First-principles data

When MnAgIn₂Se₃S [Cm] is calculated with HSE06 hybrid DFT, the calculated band gap Eg is 0.00 eV.